{"compound": "LaRuRh2B", "space_group": "P4/mmm", "system": "on the lattice of ScRuRh2B", "method": "LDA+SOC", "computed electronic band gap [eV]": 0.00}
{"compound": "SrCaAl4O8 (strontium calcium aluminum oxide)", "space_group": "Pm, #6", "method": "MS1", "E_form [eV/atom]": -3.16}
{"compound": "MgHgTe2 (magnesium mercury telluride)", "space_group": "I-42d, #122", "method": "r²SCAN-L", "E_form [eV/atom]": -0.55}
{"compound": "VPbO2 (vanadium lead oxide)", "space_group": "R-3m, #166", "system": "+2% uniaxial strain parallel to [11-20]", "method": "r2SCAN", "net spin moment [μB/atom]": 0.46}
{"compound": "RbAuSe2O8", "space_group": "P-1, #2", "method": "HSE06", "computed electronic band gap [eV]": 3.59}
{"compound": "Cu2SiS3", "space_group": "Cmc21, #36", "system": "+1% uniaxial strain parallel to [100]", "measured": "Cu2SiS3 (high-temperature form, Cmc21): a = 3.684, c = 6.004 Å (298 K, on the paper's own axes); unstrained Cu2SiS3 (high-temperature form, Cmc21): density 3.81 g/cm³", "method": "r2SCAN", "unit cell dimension a [Å]": 11.02, "unit-cell parameter b [Å]": 6.328, "cell parameter along the c axis [Å]": 6.032, "crystallographic density Dx [g/cm^3]": 3.970, "mean nearest-neighbour distance [Å]": 2.174, "shortest center-to-vertex distance in the Si coordination polyhedron [Å]": 2.101}
{"compound": "Sr2Zn2OSe2F2", "space_group": "I4/mmm, #139", "method": "PBEsol", "mean atomic volume [Å³/atom]": 17.0}
{"compound": "LiCaBN2", "space_group": "I-4m2, #119", "method": "r2SCAN", "remark": "doubtful", "harmonic mean of the directional hole effective masses [mₑ]": 3.414}